r²SCAN+rVV10 run on Pm-3m BaZrO3(100) on F-43m AlP(110) finished: work per unit area to separate the interface into two free surfaces = 1.03 J/m^2, minimum atom–atom distance between film and substrate = 1.75 Å, interfacial dipole shift = -1.93 eV
HSE06 with r²SCAN's spin-orbit shift run on Sb2Te2Se/SnS2 van der Waals heterostructure finished: calculated bandgap of SnS2 = 2.46 eV, calculated bandgap of Sb2Te2Se = 0.762 eV